Computed values

1. hafnium oxide (HfO2) (Pca21), chromium on the hafnium site: DD-RSH-CAM (remark: this charge state isn't settled) d_min(Cr–O), q = -2 2.04 Å, chromium displacement from the lattice site in the -2 charge state 0.18 Å, d_min(Cr–O), q = -4 2.03 Å, chromium displacement from the lattice site in the -4 charge state 0.77 Å